## tetragonal BCsNa2P2 (No. 139)
r2SCAN+rVV10 results
bulk modulus K: 26 GPa

## monoclinic CuF2 (No. 14)
r2SCAN+rVV10 results
bulk modulus K: 90 GPa

## LaO(OH) (P213)
r2SCAN results
bulk modulus K: 96 GPa

## cubic Ba2O6SbTb (No. 225)
r2SCAN results
bulk modulus K: 145 GPa

## triclinic O18Tl3TmU5 (No. 2)
r2SCAN results
bulk modulus K: 114 GPa

## TbSc4S5 (R-3m)
r2SCAN results
bulk modulus K: 106 GPa

## orthorhombic Al3B6Co8 (No. 65)
r2SCAN results
bulk modulus K: 233 GPa

## trigonal Ga5O14SiSm3 (No. 143)
r2SCAN results
bulk modulus K: 119 GPa

## ZrCuSiAs-type AsLaOZn (No. 129)
r2SCAN results
bulk modulus K: 75 GPa

## orthorhombic B2Gd2N4Sr (No. 71)
r2SCAN results
bulk modulus K: 139 GPa

## trigonal CF2Ho2 (No. 164)
r2SCAN results
bulk modulus K: 133 GPa

## BaPdF4 (I4/mcm)
r2SCAN results
bulk modulus K: 62 GPa

## I-Cu2S4W
r2SCAN results
bulk modulus K: 44 GPa

## AuInS2 (R-3m)
r2SCAN results
bulk modulus K: 68 GPa

## monoclinic Cs2H4Mg (No. 12)
r2SCAN+rVV10 results
bulk modulus K: 13 GPa

## trigonal Ga5O14Sm3Ti (No. 143)
r2SCAN results
bulk modulus K: 144 GPa